Simulation summary

Compound, System, Theory, Remark, Reaction energy (each species adsorbed separately) [eV]
the reaction AlH(N(CH3)3)* → Al(N(CH3)3)* + H* on Mo(110), -, RPBE//rev-vdW-DF2, this method puts whole depositions too far uphill, -0.21
"SiO_ads → O_ads + Si_ads on Si-precovered Ru(0001), with 15.7 × 10^14 Si atoms/cm² already on the surface", 1.02 nm² cell, RPBE//rev-vdW-DF2, not checked against measurements; the layer is metastable, 0.26